DFT results

Within DFT-r2SCAN, TcFe$_5$Al$_4$ (P4/mmm) is found to have a cell volume per atom of 12.7 Å^3/atom.